Relaxed structures from a DFT study of interstitial H near the interface of amorphous Al2O3 on SnO(001)

They can include metastable forms and reference structures, such as a clean host or a free molecule. Learned potentials proposed many of the starting structures, and made any amorphous part.

A periodic cell (Al50HO123Sn48, charge -1), relaxed in r2SCAN+rVV10:
222
Lattice="10.7281 0 0 0 10.7281 0 0 0 28.4067" pbc="T T T"
Sn 9.978 4.738 1.643
Sn 1.783 1.995 1.713
Sn 7.11 1.963 1.668
Sn 4.548 4.604 1.674
Sn 7.168 7.386 1.65
Sn 9.74 10.104 1.655
Sn 1.854 7.411 1.867
Sn 4.33 9.961 1.879
O 8.573 3.384 2.702
O 0.335 0.727 2.849
O 5.933 5.945 2.806
O 3.251 5.986 2.839
O 8.618 6.069 2.786
O 0.38 8.787 2.823
O 5.689 0.58 2.85
O 8.357 0.722 2.946
O 3.206 3.304 2.909
O 5.886 3.262 2.938
O 0.517 3.408 2.923
O 0.582 6.099 2.941
O 5.749 8.618 2.89
O 8.434 8.755 2.885
O 2.996 0.632 2.988
O 3.052 8.642 3.186
Sn 7.273 4.665 3.935
Sn 9.794 2.067 3.981
Sn 1.882 4.666 4.041
Sn 9.827 7.413 3.99
Sn 7.093 10.041 4.029
Sn 4.469 1.969 4.057
Sn 4.547 7.248 4.071
Sn 1.632 10.089 4.096
Sn 1.791 1.945 6.525
Sn 7.149 1.939 6.517
Sn 4.572 4.583 6.523
Sn 9.936 4.653 6.508
Sn 1.829 7.309 6.523
Sn 7.194 7.309 6.517
Sn 4.403 9.95 6.528
Sn 9.763 10.013 6.521
O 0.375 0.626 7.648
O 5.737 0.565 7.625
O 8.573 3.305 7.608
O 3.239 5.933 7.632
O 8.604 5.99 7.649
O 5.774 8.614 7.649
O 0.404 8.669 7.617
O 3.055 0.568 7.695
O 8.415 0.627 7.727
O 0.52 3.308 7.712
O 3.206 3.25 7.659
O 5.926 5.931 7.679
O 0.562 5.989 7.712
O 8.457 8.668 7.726
O 5.89 3.247 7.75
O 3.095 8.613 7.76
Sn 4.475 1.899 8.825
Sn 9.833 1.964 8.807
Sn 1.89 4.62 8.815
Sn 7.26 4.618 8.81
Sn 4.514 7.263 8.818
Sn 9.875 7.324 8.816
Sn 1.72 9.98 8.82
Sn 7.084 9.983 8.824
Sn 1.809 1.837 11.276
Sn 4.652 4.534 11.295
Sn 9.955 4.527 11.256
Sn 1.916 7.265 11.291
Sn 7.147 7.275 11.311
Sn 9.744 10 11.296
Sn 7.143 1.885 11.357
Sn 4.391 9.906 11.389
O 3.27 3.164 12.336
O 0.346 0.57 12.385
O 0.567 3.227 12.449
O 8.605 3.243 12.406
O 0.611 5.927 12.429
O 3.298 5.877 12.365
O 8.65 5.931 12.358
O 0.39 8.601 12.35
O 3.024 0.511 12.533
O 5.715 0.535 12.477
O 8.386 0.54 12.529
O 5.979 5.887 12.479
O 5.777 8.584 12.488
O 5.922 3.216 12.597
O 3.08 8.549 12.629
O 8.462 8.586 12.56
Sn 9.902 7.246 13.374
Sn 1.971 4.513 13.513
Sn 9.874 1.925 13.647
Sn 4.456 1.885 13.677
Sn 7.298 4.572 13.655
Sn 4.515 7.191 13.7
Sn 1.684 9.944 13.678
Sn 7.076 9.945 13.676
O 10.455 4.658 15.517
Al 10.374 6.622 15.91
O 1.487 6.329 16.007
Al 1.339 4.595 16.443
O 3.052 8.809 16.405
O 0.081 8.242 16.742
O 2.555 3.498 16.855
O 8.913 6.105 16.892
Al 9.489 4.422 16.99
Al 1.846 7.745 16.968
O 0.579 1.545 17.149
O 8.56 2.984 17.233
O 8.926 0.052 17.424
Al 3.894 9.759 17.543
Al 2.171 2.02 17.643
O 3.47 0.747 17.729
O 5.841 4.012 17.685
Al 9.702 1.611 17.755
Al 9.882 9.311 17.838
O 0.266 4.737 17.947
O 5.631 9.367 17.928
O 8.312 8.532 18.007
Al 7.338 10.21 18.232
Al 7.054 2.953 18.338
Al 8.364 6.845 18.407
O 4.352 6.732 18.483
O 1.743 7.078 18.643
O 6.709 1.239 18.672
O 6.765 6.604 18.935
Al 5.56 7.894 18.996
Al 5.809 5.081 19.053
O 3.022 9.47 19.129
Al 0.494 5.867 19.345
O 0.057 9.319 19.339
O 9.518 1.993 19.388
Al 3.213 0.482 19.547
O 2.236 1.985 19.53
O 9.45 6.098 19.581
Al 3.265 6.099 19.672
O 7.146 4.036 19.801
Al 1.705 8.472 19.943
O 7.402 10.023 19.964
O 1.9 4.949 20.126
O 4.591 5.101 20.42
Al 6.456 0.752 20.461
O 4.566 0.601 20.628
O 5.629 8.32 20.735
Al 2.078 3.26 20.783
O 0.535 7.17 20.806
Al 9.923 2.092 20.99
O 2.982 7.319 20.98
Al 10.337 9.493 21.156
O 8.909 8.303 21.312
O 1.531 9.673 21.261
O 6.25 2.273 21.427
Al 9.357 6.526 21.378
Al 7.228 9.011 21.481
O 0.587 3.003 21.62
Al 7.252 3.84 21.591
O 10.012 0.476 21.673
O 3.557 3.105 21.761
O 8.831 3.119 21.93
O 7.802 5.716 21.909
Al 4.401 7.892 21.926
Al 4.641 1.756 21.988
Al 1.431 6.313 22.125
O 6.811 10.66 22.146
Al 4.333 4.782 22.216
O 10.538 5.486 22.392
O 4.933 6.45 22.743
O 2.615 5.176 22.889
Al 1.92 9.329 22.919
H 10.559 9.275 22.872
Al 10.122 3.786 23.003
O 5.967 4.264 23.034
O 3.752 9.173 22.975
Al 6.682 6.328 23.138
O 6.891 8.205 23.078
O 1.568 7.625 23.346
Al 10.505 0.434 23.408
Al 7.377 0.579 23.631
O 4.397 1.034 23.578
O 1.434 10.671 23.937
O 10.493 2.166 23.959
O 8.944 10.69 24.142
O 7.255 2.222 24.172
Al 4.638 9.933 24.327
O 9.109 4.319 24.405
Al 2.638 4.723 24.63
Al 5.841 3.295 24.702
O 3.977 3.586 24.671
O 7.124 6.581 24.848
O 6.402 10.338 24.841
Al 6.923 8.403 24.884
Al 1.471 7.311 25.046
Al 3.717 1.762 25.13
O 1.044 4.21 25.181
O 5.113 8.346 25.249
Al 8.365 2.918 25.47
O 2.908 6.3 25.482
Al 0.461 2.421 25.604
O 10.686 6.625 25.569
Al 10.089 4.935 25.749
O 3.605 10.553 25.651
O 2.099 1.792 25.799
O 1.439 8.837 25.833
Al 1.674 10.686 25.84
O 5.276 1.972 25.935
O 6.956 3.973 25.938
Al 9.103 10.559 25.915
O 8.48 8.81 26.031
O 10.694 0.517 26.119
Al 4.332 7.135 26.31
Al 6.308 0.667 26.432
Al 7.06 5.662 26.353
O 8.008 1.124 26.456
O 9.848 3.243 26.504
Al 9.58 7.498 26.711
O 8.744 5.927 26.908
O 5.567 6.192 27.044
O 3.426 8.164 27.449
Al 3.895 9.915 27.37
Al 1.6 8.636 27.626
O 5.532 10.428 27.618
O 2.157 10.336 27.733
O 10.673 8.106 27.934

A periodic cell (Al50HO123Sn48, charge +1), relaxed in r2SCAN+rVV10:
222
Lattice="10.7281 0 0 0 10.7281 0 0 0 28.4067" pbc="T T T"
Sn 1.763 2.036 1.719
Sn 7.1 1.967 1.675
Sn 4.537 4.635 1.672
Sn 9.959 4.725 1.651
Sn 7.168 7.372 1.652
Sn 9.72 10.111 1.677
Sn 1.839 7.453 1.861
Sn 4.311 10.008 1.888
O 8.554 3.355 2.704
O 0.321 0.738 2.828
O 3.237 6.044 2.809
O 5.924 5.961 2.816
O 8.609 6.043 2.787
O 5.731 8.639 2.832
O 0.367 8.797 2.832
O 5.676 0.597 2.853
O 8.35 0.689 2.926
O 5.868 3.277 2.912
O 0.498 3.42 2.935
O 3.191 3.351 2.892
O 0.574 6.111 2.893
O 8.422 8.727 2.875
O 2.984 0.676 2.971
O 3.051 8.701 3.146
Sn 7.259 4.659 3.944
Sn 9.781 2.061 3.989
Sn 1.871 4.702 4.033
Sn 9.82 7.401 3.99
Sn 7.076 10.029 4.022
Sn 4.454 2.005 4.055
Sn 4.542 7.279 4.053
Sn 1.622 10.119 4.094
Sn 1.785 1.94 6.52
Sn 7.144 1.917 6.51
Sn 4.573 4.585 6.516
Sn 9.938 4.625 6.503
Sn 1.835 7.304 6.516
Sn 7.199 7.285 6.51
Sn 4.402 9.95 6.521
Sn 9.762 9.984 6.515
O 0.374 0.603 7.631
O 5.735 0.554 7.629
O 3.204 3.254 7.641
O 8.57 3.268 7.597
O 3.244 5.938 7.627
O 8.608 5.954 7.64
O 0.408 8.648 7.614
O 5.778 8.603 7.624
O 3.049 0.573 7.688
O 8.412 0.59 7.709
O 5.886 3.239 7.729
O 0.515 3.286 7.716
O 5.931 5.92 7.679
O 0.569 5.967 7.689
O 3.101 8.616 7.75
O 8.463 8.631 7.719
Sn 4.471 1.897 8.812
Sn 9.829 1.931 8.794
Sn 1.894 4.61 8.803
Sn 7.263 4.592 8.797
Sn 4.521 7.26 8.806
Sn 9.882 7.292 8.803
Sn 1.721 9.97 8.807
Sn 7.084 9.957 8.81
Sn 9.976 4.459 11.239
Sn 1.816 1.801 11.261
Sn 7.146 1.836 11.329
Sn 4.66 4.506 11.29
Sn 1.943 7.208 11.28
Sn 7.16 7.228 11.29
Sn 9.755 9.939 11.266
Sn 4.405 9.875 11.362
O 3.275 3.136 12.337
O 8.669 5.86 12.341
O 0.409 8.54 12.336
O 0.353 0.511 12.365
O 8.615 3.175 12.389
O 3.312 5.835 12.4
O 0.639 5.859 12.43
O 3.033 0.483 12.522
O 5.725 0.498 12.474
O 8.393 0.478 12.502
O 0.575 3.169 12.47
O 5.997 5.857 12.487
O 5.798 8.553 12.462
O 5.929 3.181 12.578
O 3.103 8.518 12.605
O 8.481 8.52 12.557
Sn 9.921 7.18 13.332
Sn 1.99 4.453 13.514
Sn 9.87 1.851 13.615
Sn 7.315 4.517 13.624
Sn 1.696 9.901 13.637
Sn 7.088 9.896 13.649
Sn 4.468 1.842 13.656
Sn 4.544 7.168 13.684
O 10.5 4.567 15.589
Al 10.412 6.531 15.843
O 1.515 6.268 16.064
O 3.075 8.823 16.422
Al 1.39 4.531 16.489
O 0.097 8.199 16.662
O 8.935 6.058 16.866
Al 1.875 7.733 16.941
Al 9.53 4.384 17.046
O 2.604 3.531 17.109
O 8.88 0.063 17.298
O 0.563 1.644 17.304
O 8.625 2.983 17.552
Al 9.852 9.301 17.61
Al 3.847 9.812 17.582
O 5.809 4.064 17.658
Al 9.689 1.542 17.846
Al 2.176 2.034 17.833
O 3.372 0.727 17.929
O 8.285 8.554 17.929
O 0.268 4.699 18.031
O 5.631 9.429 17.968
Al 7.312 10.237 18.147
Al 6.958 2.995 18.349
Al 8.329 6.855 18.304
O 4.355 6.705 18.482
O 6.686 1.257 18.676
O 1.704 7.119 18.662
O 6.751 6.649 18.909
Al 5.73 5.154 19.01
Al 5.526 7.922 18.952
O 3.026 9.324 19.103
O 10.681 9.432 19.201
Al 0.481 5.907 19.315
O 9.443 6.229 19.533
O 9.577 1.264 19.578
O 2.15 1.95 19.712
Al 3.222 6.163 19.671
Al 2.991 0.285 19.818
O 7.088 4.091 19.799
Al 1.534 8.596 19.911
O 7.655 10.143 19.939
O 1.855 5.043 20.228
Al 6.4 0.797 20.44
O 4.544 5.14 20.417
Al 9.512 10.148 20.412
O 4.54 0.583 20.653
O 5.669 8.414 20.685
Al 2.088 3.325 20.826
O 0.496 7.23 20.819
Al 9.985 2.058 21.043
O 2.984 7.351 21.037
O 1.854 9.986 21.091
Al 9.358 6.804 21.249
O 8.928 8.547 21.29
O 6.214 2.307 21.409
Al 7.201 9.042 21.516
O 0.538 3.137 21.614
Al 7.228 3.859 21.559
O 10.065 0.442 21.809
O 8.835 3.145 21.839
O 3.552 3.167 21.814
O 7.919 5.867 21.885
Al 4.467 7.933 21.904
Al 4.604 1.781 21.976
Al 1.6 6.477 22.048
O 6.852 10.709 22.091
Al 4.351 4.837 22.22
O 10.569 5.647 22.579
O 4.992 6.492 22.707
Al 2.1 9.49 22.749
O 2.63 5.28 22.908
Al 10.088 3.779 22.996
O 6.046 4.341 22.992
O 3.857 9.217 22.957
Al 6.74 6.353 23.123
O 6.896 8.249 23.074
O 1.506 7.846 23.231
H 10.3 6.05 23.434
Al 10.505 0.547 23.526
Al 7.387 0.599 23.618
O 4.383 1.062 23.564
O 10.517 2.255 23.949
O 1.362 10.604 23.852
O 7.299 2.261 24.121
O 8.956 10.664 24.119
O 9.133 4.372 24.371
Al 4.665 9.957 24.37
O 4.011 3.656 24.636
Al 2.659 4.796 24.649
Al 5.872 3.34 24.679
O 7.181 6.618 24.825
O 6.419 10.38 24.819
Al 1.471 7.433 24.945
Al 6.934 8.43 24.89
Al 3.743 1.801 25.113
O 1.074 4.264 25.229
O 5.138 8.373 25.228
O 10.643 6.684 25.331
O 2.892 6.411 25.416
Al 8.369 2.928 25.483
Al 0.492 2.487 25.619
O 2.108 1.811 25.721
O 3.613 10.592 25.654
Al 10.095 4.972 25.761
O 1.435 8.886 25.823
O 5.309 2.018 25.89
O 6.987 4.006 25.906
Al 9.105 10.574 25.915
Al 1.698 10.7 25.851
O 10.7 0.567 25.997
O 8.48 8.838 26.004
Al 7.085 5.694 26.334
Al 4.333 7.19 26.299
Al 6.322 0.716 26.434
O 8.028 1.17 26.405
O 9.851 3.272 26.477
Al 9.601 7.522 26.62
O 8.805 5.936 26.834
O 5.568 6.204 26.966
O 3.443 8.213 27.432
Al 3.897 9.97 27.445
Al 1.619 8.637 27.632
O 5.557 10.447 27.576
O 2.13 10.369 27.703
O 10.703 8.052 27.834

A periodic cell (Al50HO123Sn48, charge +1), relaxed in r2SCAN+rVV10:
222
Lattice="10.7281 0 0 0 10.7281 0 0 0 28.4067" pbc="T T T"
Sn 7.125 7.4 1.641
Sn 7.066 1.996 1.675
Sn 1.731 2.057 1.722
Sn 4.504 4.646 1.666
Sn 9.929 4.749 1.652
Sn 9.668 10.149 1.666
Sn 1.79 7.46 1.842
Sn 4.263 10.036 1.886
O 8.527 3.388 2.699
O 5.634 0.621 2.84
O 0.278 0.76 2.822
O 5.887 5.983 2.801
O 3.198 6.056 2.788
O 8.572 6.078 2.774
O 5.678 8.663 2.814
O 0.315 8.82 2.792
O 8.306 0.725 2.933
O 5.841 3.299 2.914
O 0.471 3.443 2.93
O 3.163 3.363 2.891
O 0.536 6.135 2.9
O 8.373 8.765 2.858
O 2.942 0.689 2.975
O 2.998 8.712 3.116
Sn 7.225 4.69 3.94
Sn 9.746 2.087 3.991
Sn 1.841 4.723 4.033
Sn 4.497 7.296 4.037
Sn 9.777 7.435 3.979
Sn 7.03 10.055 4.017
Sn 4.422 2.023 4.06
Sn 1.571 10.128 4.081
Sn 1.753 1.948 6.523
Sn 7.113 1.933 6.514
Sn 4.546 4.597 6.519
Sn 9.909 4.64 6.506
Sn 1.8 7.314 6.517
Sn 7.163 7.303 6.512
Sn 4.362 9.961 6.523
Sn 9.721 10 6.518
O 0.336 0.615 7.629
O 5.698 0.569 7.621
O 3.177 3.262 7.635
O 8.543 3.285 7.596
O 3.214 5.948 7.622
O 8.578 5.973 7.633
O 5.737 8.617 7.621
O 0.368 8.66 7.606
O 3.012 0.58 7.689
O 8.374 0.608 7.713
O 0.488 3.297 7.713
O 5.859 3.253 7.732
O 5.902 5.934 7.678
O 0.54 5.978 7.692
O 3.062 8.624 7.749
O 8.423 8.648 7.721
Sn 4.439 1.908 8.814
Sn 9.798 1.945 8.799
Sn 1.866 4.62 8.805
Sn 7.235 4.609 8.801
Sn 4.487 7.272 8.809
Sn 9.848 7.306 8.806
Sn 1.682 9.978 8.811
Sn 7.045 9.972 8.814
Sn 1.785 1.8 11.267
Sn 7.119 1.844 11.342
Sn 4.64 4.513 11.291
Sn 9.952 4.467 11.25
Sn 1.913 7.215 11.294
Sn 7.141 7.241 11.309
Sn 9.72 9.937 11.292
Sn 4.373 9.88 11.376
O 3.253 3.136 12.321
O 0.32 0.511 12.377
O 8.591 3.183 12.397
O 3.292 5.841 12.395
O 0.616 5.859 12.439
O 8.648 5.869 12.351
O 0.378 8.539 12.356
O 2.998 0.486 12.53
O 5.691 0.509 12.479
O 8.358 0.484 12.516
O 0.549 3.168 12.471
O 5.978 5.865 12.49
O 5.769 8.564 12.474
O 5.904 3.192 12.586
O 3.073 8.521 12.619
O 8.454 8.523 12.593
Sn 9.898 7.176 13.363
Sn 1.972 4.451 13.517
Sn 9.845 1.86 13.629
Sn 7.29 4.525 13.636
Sn 4.436 1.854 13.662
Sn 4.517 7.168 13.693
Sn 1.669 9.906 13.655
Sn 7.052 9.908 13.668
O 10.51 4.539 15.618
Al 10.422 6.502 15.872
O 1.533 6.244 16.048
O 3.108 8.797 16.419
Al 1.407 4.516 16.513
O 0.126 8.174 16.673
O 8.963 6.029 16.911
Al 1.907 7.703 16.933
O 2.633 3.499 17.075
Al 9.562 4.356 17.096
O 8.924 0.04 17.344
O 0.592 1.623 17.346
O 8.672 2.951 17.624
Al 9.894 9.274 17.638
Al 3.893 9.783 17.579
O 5.845 4.02 17.659
Al 2.219 2.013 17.832
O 3.41 0.698 17.917
Al 9.734 1.507 17.929
O 8.329 8.521 17.956
O 5.678 9.397 17.981
O 0.31 4.696 18.051
Al 7.365 10.19 18.18
Al 6.987 2.957 18.375
Al 8.376 6.825 18.363
O 4.393 6.662 18.474
O 1.758 7.086 18.644
O 6.738 1.213 18.713
O 6.781 6.616 18.92
Al 5.75 5.126 19.003
Al 5.555 7.883 18.955
O 3.094 9.297 19.107
O 0.001 9.414 19.214
Al 0.511 5.906 19.35
O 9.473 6.196 19.59
O 9.644 1.201 19.665
O 2.22 1.941 19.703
Al 3.242 6.145 19.669
Al 3.034 0.268 19.809
O 7.078 4.049 19.818
Al 1.597 8.567 19.907
O 7.716 10.085 19.976
O 1.893 5.012 20.219
O 4.575 5.131 20.42
Al 6.441 0.752 20.46
Al 9.586 10.096 20.468
O 4.58 0.576 20.654
O 5.708 8.368 20.698
Al 2.116 3.303 20.827
O 0.562 7.275 20.773
O 3.011 7.338 21.027
Al 10.028 2.002 21.14
O 1.897 9.988 21.069
Al 9.455 6.688 21.362
O 8.993 8.494 21.383
O 6.289 2.248 21.474
Al 7.244 8.963 21.508
Al 7.271 3.866 21.573
O 0.616 3.039 21.672
O 3.59 3.164 21.817
O 8.879 3.15 21.834
O 10.092 0.382 21.924
O 7.903 5.797 21.897
Al 4.471 7.902 21.89
Al 4.635 1.782 21.966
Al 1.518 6.415 22.053
O 6.845 10.622 22.095
Al 4.372 4.842 22.207
O 10.607 5.593 22.359
O 5.032 6.49 22.717
Al 2.126 9.454 22.712
Al 10.12 3.931 22.924
O 2.672 5.291 22.897
O 3.885 9.199 22.95
O 6.04 4.309 23.02
Al 6.764 6.307 23.146
O 6.997 8.222 23.123
O 1.504 7.834 23.222
Al 7.22 0.635 23.589
Al 10.594 0.575 23.647
O 4.45 1.068 23.57
H 8.858 9.657 23.584
O 1.466 10.616 23.82
O 10.424 2.285 23.97
O 8.889 10.519 24.047
O 7.329 2.255 24.132
O 9.126 4.411 24.347
Al 4.649 9.941 24.378
Al 2.694 4.821 24.619
Al 5.877 3.345 24.696
O 4.012 3.647 24.675
O 6.4 10.364 24.831
O 7.118 6.57 24.866
Al 1.465 7.419 24.929
Al 6.878 8.365 24.923
Al 3.753 1.805 25.117
O 1.087 4.312 25.148
O 5.104 8.365 25.252
Al 8.436 2.978 25.403
O 2.897 6.412 25.426
Al 0.535 2.614 25.541
O 10.676 6.716 25.468
O 2.08 1.81 25.686
Al 10.085 5.033 25.71
O 3.624 10.619 25.659
O 10.662 0.44 25.753
O 1.48 8.877 25.803
Al 1.72 10.685 25.798
O 5.324 2.014 25.899
O 7.016 3.983 25.918
O 8.442 8.794 25.994
Al 9.085 10.486 26.005
Al 4.306 7.185 26.337
Al 6.33 0.712 26.45
O 8.054 1.11 26.382
O 9.891 3.304 26.45
Al 7.058 5.665 26.38
Al 9.582 7.514 26.68
O 8.776 5.938 26.86
O 5.54 6.193 27.008
O 3.427 8.237 27.462
Al 3.882 9.994 27.466
Al 1.593 8.674 27.616
O 5.555 10.444 27.585
O 2.1 10.406 27.664
O 10.63 8.228 27.842

A periodic cell (Al50HO123Sn48, charge +1), relaxed in r2SCAN+rVV10:
222
Lattice="10.7281 0 0 0 10.7281 0 0 0 28.4067" pbc="T T T"
Sn 1.747 2.04 1.728
Sn 7.083 1.977 1.684
Sn 4.525 4.63 1.679
Sn 9.948 4.739 1.657
Sn 7.149 7.385 1.656
Sn 9.694 10.13 1.673
Sn 1.818 7.446 1.854
Sn 4.287 10.011 1.893
O 8.543 3.375 2.705
O 0.299 0.748 2.84
O 3.223 6.037 2.81
O 5.911 5.965 2.817
O 8.595 6.064 2.789
O 5.706 8.644 2.835
O 0.344 8.807 2.813
O 5.653 0.6 2.855
O 8.324 0.713 2.949
O 3.179 3.346 2.902
O 5.858 3.28 2.93
O 0.486 3.431 2.94
O 0.56 6.121 2.912
O 8.398 8.748 2.876
O 2.962 0.671 2.981
O 3.027 8.695 3.143
Sn 7.248 4.672 3.948
Sn 9.764 2.075 3.997
Sn 1.859 4.706 4.04
Sn 9.804 7.42 3.989
Sn 7.054 10.04 4.029
Sn 4.438 2.003 4.065
Sn 4.521 7.279 4.053
Sn 1.596 10.116 4.092
Sn 1.769 1.939 6.525
Sn 7.128 1.923 6.517
Sn 4.562 4.585 6.521
Sn 9.926 4.632 6.508
Sn 1.822 7.304 6.52
Sn 7.186 7.292 6.515
Sn 4.384 9.949 6.526
Sn 9.744 9.991 6.521
O 0.354 0.607 7.64
O 5.716 0.557 7.633
O 3.191 3.251 7.644
O 8.556 3.278 7.603
O 3.234 5.935 7.633
O 8.598 5.963 7.646
O 5.762 8.606 7.631
O 0.392 8.652 7.614
O 3.03 0.57 7.694
O 8.393 0.6 7.719
O 5.872 3.241 7.742
O 0.501 3.289 7.721
O 5.921 5.923 7.683
O 0.559 5.971 7.699
O 8.447 8.64 7.728
O 3.086 8.613 7.759
Sn 4.454 1.897 8.817
Sn 9.813 1.938 8.8
Sn 1.882 4.61 8.808
Sn 7.251 4.598 8.803
Sn 4.509 7.26 8.811
Sn 9.87 7.299 8.808
Sn 1.704 9.969 8.813
Sn 7.067 9.963 8.816
Sn 9.965 4.462 11.248
Sn 1.8 1.798 11.268
Sn 7.131 1.84 11.337
Sn 4.65 4.505 11.293
Sn 1.936 7.206 11.287
Sn 7.156 7.233 11.299
Sn 9.742 9.939 11.278
Sn 4.394 9.874 11.37
O 3.261 3.131 12.337
O 0.403 8.538 12.345
O 0.337 0.508 12.383
O 8.601 3.18 12.398
O 3.308 5.832 12.406
O 0.634 5.858 12.44
O 8.663 5.865 12.354
O 3.017 0.479 12.527
O 5.709 0.501 12.483
O 8.377 0.484 12.51
O 0.559 3.166 12.48
O 5.993 5.859 12.489
O 5.792 8.557 12.473
O 5.915 3.184 12.59
O 3.096 8.514 12.615
O 8.476 8.525 12.576
Sn 9.916 7.181 13.345
Sn 1.982 4.449 13.52
Sn 9.854 1.853 13.623
Sn 7.303 4.521 13.632
Sn 1.687 9.898 13.645
Sn 4.452 1.843 13.662
Sn 4.538 7.164 13.689
Sn 7.075 9.902 13.659
O 10.508 4.571 15.601
Al 10.425 6.533 15.853
O 1.532 6.273 16.054
O 3.115 8.826 16.443
Al 1.404 4.541 16.498
O 0.125 8.201 16.665
O 8.948 6.06 16.889
Al 1.907 7.732 16.937
O 2.623 3.537 17.098
Al 9.544 4.391 17.061
O 0.604 1.635 17.304
O 8.918 0.063 17.369
O 8.648 2.981 17.576
Al 9.886 9.287 17.623
Al 3.889 9.817 17.603
O 5.821 4.019 17.707
Al 2.219 2.039 17.831
O 3.418 0.734 17.935
Al 9.735 1.56 17.85
O 8.319 8.535 17.93
O 0.28 4.723 18.038
O 5.679 9.431 18.017
Al 7.37 10.192 18.215
Al 8.349 6.841 18.338
Al 6.995 2.979 18.404
O 4.375 6.694 18.489
O 1.736 7.131 18.649
O 6.774 1.219 18.781
O 6.767 6.647 18.939
Al 5.749 5.141 19.038
Al 5.533 7.91 18.976
O 3.084 9.334 19.13
O 10.712 9.451 19.212
Al 0.507 5.932 19.332
O 9.655 1.333 19.604
O 9.447 6.224 19.581
O 2.19 1.961 19.703
Al 3.237 6.166 19.686
Al 3.013 0.299 19.831
O 7.109 4.084 19.832
Al 1.601 8.576 19.94
O 7.82 10.031 20.007
O 1.889 5.031 20.183
Al 9.635 10.341 20.335
O 4.574 5.168 20.446
Al 6.389 0.838 20.51
O 4.551 0.616 20.687
O 5.684 8.432 20.708
Al 2.101 3.338 20.817
O 0.529 7.269 20.779
O 2.981 7.378 21.028
Al 10.006 2.118 21.111
O 1.861 10.013 21.088
Al 9.437 6.552 21.368
O 6.215 2.338 21.468
Al 7.189 9.054 21.54
Al 7.235 3.905 21.608
O 9.026 8.458 21.587
O 0.599 3.105 21.652
O 10.064 0.471 21.843
O 3.555 3.208 21.822
O 8.855 3.204 21.857
O 7.857 5.825 21.904
Al 4.438 7.954 21.91
Al 4.589 1.826 22.009
Al 1.488 6.453 22.086
O 6.868 10.725 22.09
Al 4.337 4.878 22.241
O 10.59 5.587 22.388
H 9.271 8.658 22.508
O 4.985 6.535 22.727
Al 2.082 9.514 22.753
O 2.631 5.325 22.909
Al 10.118 3.923 23.001
O 6.014 4.372 23.038
O 3.842 9.245 22.964
O 6.929 8.269 23.103
Al 6.715 6.352 23.165
O 1.452 7.881 23.231
Al 7.368 0.632 23.636
Al 10.499 0.609 23.589
O 4.361 1.093 23.583
O 1.363 10.65 23.845
O 10.459 2.322 23.957
O 7.278 2.293 24.126
O 8.936 10.649 24.098
O 9.084 4.429 24.371
Al 4.633 9.993 24.387
Al 2.638 4.843 24.642
Al 5.845 3.373 24.706
O 3.981 3.689 24.661
O 6.392 10.41 24.82
O 7.128 6.644 24.861
Al 6.899 8.453 24.924
Al 1.42 7.468 24.951
Al 3.716 1.843 25.132
O 1.039 4.318 25.174
O 5.104 8.41 25.243
O 2.859 6.456 25.415
Al 8.369 2.995 25.454
O 10.636 6.745 25.462
Al 0.472 2.568 25.602
O 2.073 1.858 25.729
Al 10.054 5.052 25.733
O 3.584 10.637 25.667
Al 1.675 0.016 25.85
O 1.409 8.932 25.824
O 10.668 0.596 25.931
O 5.285 2.049 25.905
O 6.966 4.035 25.926
Al 9.076 10.591 25.914
O 8.441 8.867 26.025
Al 4.289 7.226 26.31
Al 6.307 0.753 26.447
O 8.014 1.194 26.394
Al 7.04 5.722 26.371
O 9.838 3.339 26.473
Al 9.563 7.564 26.693
O 8.749 5.984 26.873
O 5.513 6.232 26.986
O 3.402 8.259 27.44
Al 3.866 10.012 27.459
Al 1.578 8.693 27.631
O 5.532 10.48 27.579
O 2.096 10.421 27.706
O 10.647 8.174 27.89
